r2SCAN meta-GGA predicts that the (321) facet of tetragonal Tl2CdSiTe4 in #121 has a surface energy σ of 0.2 J/m^2.

r2SCAN meta-GGA gives the (102) facet of monoclinic LiZnTiVN4 in #7 a surface energy σ of 1.0 J/m^2.

r2SCAN meta-GGA gives the (211) surface of TlSb in Fm-3m (remark: perhaps lowered by a distortion) a surface energy σ of 0.2 J/m^2.

r2SCAN meta-GGA gives the (100) surface of Zn2Ge2AsP3 in C2 a surface energy σ of 0.9 J/m^2.

r2SCAN meta-GGA gives the (110) facet of L12 Pt3Ga a surface energy σ of 1.8 J/m^2.

r2SCAN+rVV10 gives the (010) facet of monoclinic PbSn2GeTe4 in #8 a surface energy σ of 0.4 J/m^2.

r2SCAN+rVV10 predicts that the (221) surface of HgTe2 in Pa-3 (remark: perhaps lowered by a distortion) has a surface energy σ of 0.3 J/m^2.

r2SCAN meta-GGA gives the (101) facet of orthorhombic TaNbFeOsSb2 in #25 (ISPIN = 1) (remark: may be polar) a surface energy σ of 2.0 J/m^2.

r2SCAN+rVV10 gives the (103) surface of Ti2Co2SnTe in I-42d (no spin) a surface energy σ of 2.2 J/m^2.

r2SCAN meta-GGA gives the (10-14) facet of rhombohedral CaTiO3 (calcium titanium oxide) in #148 a surface energy σ of 1.0 J/m^2.

r2SCAN+rVV10 predicts that the (001) facet of orthorhombic Y6Bi5Te7 in #21 has a surface energy σ of 0.6 J/m^2.

r2SCAN+rVV10 gives the (0001) facet of rhombohedral Sc2Se2S in #166 a surface energy σ of 0.1 J/m^2.

r2SCAN meta-GGA gives the (010) facet of monoclinic GaAsO4 (gallium orthoarsenate) in #14 a surface energy σ of 1.0 J/m^2.

r2SCAN meta-GGA predicts that the (110) surface of Tm4As3S3 in P4mm has a surface energy σ of 0.8 J/m^2.

r2SCAN+rVV10 predicts that the (010) facet of orthorhombic InSi2P in #31 (remark: may be polar) has a surface energy σ of 1.0 J/m^2.

r2SCAN meta-GGA gives the (120) facet of monoclinic Ag3In8Ga in #5 a surface energy σ of 0.6 J/m^2.

r2SCAN meta-GGA gives the (100) facet of monoclinic HfTiNb4O8N4 in #4 a surface energy σ of 1.3 J/m^2.

r2SCAN+rVV10 predicts that the (190) surface of Cd2InAsS2 in Cmc21 has a surface energy σ of 0.6 J/m^2.

r2SCAN meta-GGA gives the (11-2) surface of Zr2CuGa3 in Cm a surface energy σ of 1.6 J/m^2.

r2SCAN meta-GGA gives the (001) surface of Li13Cr3Mn2Si10HF10 in P4mm a surface energy σ of 0.3 J/m^2.

r2SCAN+rVV10 gives the (10-1) facet of monoclinic NaNbSiO5 in #14 a surface energy σ of 1.2 J/m^2.

r2SCAN meta-GGA predicts that the (001) facet of orthorhombic NaMgBi in #61 has a surface energy σ of 0.4 J/m^2.

r2SCAN+U gives the (31-1) facet of monoclinic Mn2Ge3O8 in #12 a surface energy σ of 0.9 J/m^2.

r2SCAN+rVV10 gives the (20-1) facet of monoclinic TlBi3Te2I6 in #5 a surface energy σ of 0.2 J/m^2.

r2SCAN meta-GGA gives the (010) facet of monoclinic Ca7LaPt2 in #12 a surface energy σ of 0.5 J/m^2.

r2SCAN+rVV10 predicts that the (001) surface of KNaSb2Se4 in P2/c has a surface energy σ of 0.3 J/m^2.

r2SCAN meta-GGA predicts that the (0001) facet of trigonal PbTbF5 in #156 (remark: may be polar) has a surface energy σ of 1.7 J/m^2.

r2SCAN meta-GGA gives the (110) facet of tetragonal Mg14CdZnO16 in #123 a surface energy σ of 2.0 J/m^2.

r2SCAN+U gives the (0001) facet of hexagonal CuAmO2 in #194 (remark: may be polar) a surface energy σ of 0.9 J/m^2.

r2SCAN meta-GGA gives the (12-1) facet of monoclinic HfTaZnGa4Ge in #3 a surface energy σ of 1.3 J/m^2.

r2SCAN meta-GGA predicts that the (111) facet of fcc elemental silver has a surface energy σ of 0.9 J/m^2. In experiments on Ag (Fm-3m), the mean surface energy is 1.12 J/m² (solid at melting point).

r2SCAN+rVV10 gives the (010) surface of Sr2MgBi2 in Cmc21 a surface energy σ of 0.7 J/m^2.